DFT results

Within r2SCAN, a vanadium substitutional on B in c-AsB (remark: this charge state isn't settled) is found to have a nearest-neighbor V-B distance (charge state +1) of 2.13 Å and an off-center displacement of V (charge state +1) of 1.98 Å.